First-principles data

With RPBE//rev-vdW-DF2, we obtain for the dissociation of Si(CH₃)₃(OC(CH₃)(CHC(CH₃)(O)))* into Si(CH₃)₂(OC(CH₃)(CHC(CH₃)(O)))* and CH₃* on Co(0001) (remark: not checked against measurements) a reaction energy for separately adsorbed reactants and products of 0.16 eV.

Calculations on the reaction SiH4* → SiH3* + H* on Ni/Si-terminated NiSi(111) precovered with 2.6 PF3 per nm² (1.16 nm² cell) with RPBE//rev-vdW-DF2 (remark: not checked against measurements) yield a reaction energy for separately adsorbed reactants and products of -1.28 eV.